alpha-quartz silica in P3221, no. 154, vacancy–hydrogen defect pair (V(O)–H(i)), charge 0, spin 1/2, about C1 symmetry, nucleus: O with 2 Si at 1.62 to 1.63 Å, 1.63 Å from the atom with the most spin
functional: HSE
remark: this charge is never the stable one
principal ¹⁷O hyperfine value (smallest in size): -41.9 MHz
principal ¹⁷O hyperfine value (middle in size): -43.0 MHz
principal ¹⁷O hyperfine value (largest in size): -76.5 MHz
core-polarization part of the isotropic ¹⁷O hyperfine coupling: 8.12 MHz

amorphous Si3N4 network, reaction Si-N + HCl → Si-Cl + H-N of one molecule with one Si-N bond, representative scissile bond of 1.65 Å, attacked Si center 4-fold coordinated by N, departing N 2-fold by Si with a bond angle of 129°
functional: r2SCAN+rVV10
remark: this method missed its lab check on reaction energies; a learned potential made the glass; other bonds change too; the molecule splits at another bond first; the attacked bond doesn't fully break
reaction energy (from the free gas and the empty glass, negative if favourable): 1.66 eV